Computed values

Crystal; Symmetry; Method; Remark; Result
Lu16Pt7Ge8; #6; DFT-r2SCAN; the magnetic order is undecided; "maximum local moment m_max 0.05 μB; saturation magnetisation μ_0M_s 0.01 T; magnitude of the spin polarization at the Fermi level 4 %"
PbTe2; Pnnm; r2SCAN+rVV10; -; magnetic moment per atom 0.0 Bohr magnetons per atom
Ba2Sr4Y3W6N18; C2/m; DFT-r2SCAN; -; cell volume per atom 14 A^3/atom
CsTi9C6O6; #12; DFT-r2SCAN; -; heat of formation -1.9 eV atom⁻¹